Formula & System & Theory & Remark & Isotropic ⁷³Ge hyperfine coupling a [MHz] & Axial ⁷³Ge hyperfine coupling b (A∥ = a + 2b) [MHz] \\
\hline
Ge & defect pair of a monovacancy and a substitutional S impurity (v(Ge)–S(Ge)), at the measured lattice, charge -1, spin 1/2, about Cs symmetry, nucleus: Ge with 4 Ge at 2.45 to 2.46 Å, 4.28 Å from the atom with the most spin, mean of 2 alike & PBEsol on HSE06 geometries & probably depends on the cell's size; sensitive to the k-mesh; the isotropic part lacks core polarization & -4.42 & -1.18 \\